First-principles data

formula; space group; system; theory; result
K2VBr6; No. 12; -; HSE06; "lattice constant a 12.57 Å; lattice constant b 7.558 Å; lattice constant c 7.666 Å; density 3.490 g/cm³; mean distance to the nearest neighbour 2.683 Å; β of the conventional cell 127.3 °"
Ga2AlP2As; No. 25; -; r2SCAN; "lattice constant a 3.912 Å; lattice constant b 3.912 Å; lattice constant c 16.58 Å"
Ca4Sn2N; I41/amd; P substituting for N, 1 in 4; r2SCAN; "lattice constant a 4.985 Å; lattice constant c 29.16 Å; mean distance from the doped site to its 6 nearest neighbours 2.667 Å; change in volume per atom 5.411 %"
Sr2RuGa6; No. 147; point defect Zn_Ga, sublattice concentration 1/18; r2SCAN; "lattice constant a 6.018 Å; lattice constant c 5.825 Å; mean distance from the doped site to its 3 nearest neighbours 2.679 Å; change in volume per atom -0.144 %"
Al8As7Sb; Pmm2; Si substituting for Al (site 6 of 6), 1 in 16; r2SCAN; "lattice constant a 4.088 Å; lattice constant b 8.102 Å; lattice constant c 11.38 Å; mean distance from the doped site to its 4 nearest neighbours 2.473 Å; change in volume per atom -0.386 %"
Cd5ZnSe6; No. 1; point defect In_Cd (site 1 of 5), sublattice concentration 1/10; r2SCAN; "lattice constant a 4.287 Å; lattice constant b 7.016 Å; lattice constant c 11.45 Å; mean distance from the doped site to its 4 nearest neighbours 2.717 Å; change in volume per atom 1.551 %"
Ba3Ca3As2P4; P-62m; Lu substituting for Ba, 16.7% Lu; r2SCAN; "lattice constant a 7.975 Å; lattice constant c 6.163 Å; mean distance from the doped site to its 6 nearest neighbours 2.985 Å; change in volume per atom -4.299 %"
Sr3SiO5; No. 130; point defect Sb_Si, sublattice concentration 1/4; r2SCAN; "lattice constant a 7.009 Å; lattice constant c 11.06 Å; mean distance from the doped site to its 4 nearest neighbours 1.943 Å; change in volume per atom 3.982 %"